zinc-blende InP [F-43m], Ag_i defect by a hydrogen-like model (on r2SCAN's band mass) (remark: a hydrogen-like estimate) => depth of the donor charge transition level from the CBM 0.01 eV, trap depth of the deepest defect level, relative to the nearest band edge 0.01 eV
wurtzite AlN [P63mc], Mn on Al's site by r2SCAN, against HSE06's band edges => depth of the donor charge transition level from the CBM 3.74 eV, acceptor level above the VBM 2.72 eV